DFT results

Task: estimate the r2SCAN result for AgIn4Ga5 in C2.
Answer: mean Bader basin volume (Ag) 20.1 Å³, mean Bader basin volume (In) 23.7 Å³ and mean Bader basin volume (Ga) 20.1 Å³